| compound | space group | method | result |
|---|---|---|---|
| Ti4Ni4Si7 | I4/mmm, #139 | r2SCAN | width of the hyperbolic range of photon energy 0.00 eV; chroma C* 6; lightness L* 76; redness a* 0.00; yellowness b* 6; least plasma energy over polarisations 1.91 eV |
| Cs6HfS4 | P63mc, #186 | r²SCAN+rVV10 | width of the hyperbolic range of photon energy 0.00 eV; chroma C* 11; lightness L* 29; redness a* 8; yellowness b* -8; least plasma energy over polarisations 0.95 eV |
| La5Te5S2 | C2/m, #12 | r²SCAN+rVV10 | width of the hyperbolic range of photon energy 0.14 eV; chroma C* 7; lightness L* 59; redness a* -1; yellowness b* -7; least plasma energy over polarisations 0.96 eV |
| Sc3Co2Ga9 | Immm, #71 | r2SCAN | width of the hyperbolic range of photon energy 0.00 eV; chroma C* 3; lightness L* 79; redness a* 1; yellowness b* 3; least plasma energy over polarisations 1.47 eV |
| CrV2Te4 | Cm, #8 | r²SCAN+rVV10 | width of the hyperbolic range of photon energy 0.00 eV; chroma C* 3; lightness L* 65; redness a* 0.00; yellowness b* -3; least plasma energy over polarisations 1.09 eV |
| Sr2Rh12Sn7 | P-6, #174 | r2SCAN | width of the hyperbolic range of photon energy 0.00 eV; chroma C* 5; lightness L* 79; redness a* 1; yellowness b* 4; least plasma energy over polarisations 1.46 eV |
| Pt5Ag7 | Pm | r²SCAN+D4 | width of the hyperbolic range of photon energy 0.00 eV; chroma C* 5; lightness L* 82; redness a* 2; yellowness b* 5; least plasma energy over polarisations 4.24 eV |
| Dy2V2O7 | Fd-3m | r2SCAN | width of the hyperbolic range of photon energy 0.00 eV; chroma C* 3; lightness L* 55; redness a* -3; yellowness b* -2; share of sunlight that a flat surface absorbs 79 % |